First-principles data

## CoPdSi2 (P21), (100) surface, 13.8 Å film
DFT-r2SCAN results
remark: doubtful: it includes the strain energy of another functional's geometry
surface energy σ: 0.92 J/m2

## CaMnSi (P4/nmm), (100) surface, 3.9 Å film
DFT-PBEsol results
remark: doubtful
spin polarization around the Fermi energy: -27.52 %